First-principles data

With HSE06, we obtain for the Ga_Si-Fe_i complex in c-elemental silicon (charge +1, spin 2, about Cs symmetry, nucleus: Si with 4 Si at 2.35 to 2.42 Å and 1 Fe at 2.46 Å, 2.46 Å from the atom with the most spin, mean of 2 alike) a net spin within the atom's Voronoi cell of 0.043 electrons, a local s-channel spin population (PAW-sphere projection) of -0.001 electrons, an atomic p spin population ρ_p (PAW sphere) of 0.015 electrons and a d-projected spin magnetization within the atom's PAW sphere of 0.004 electrons.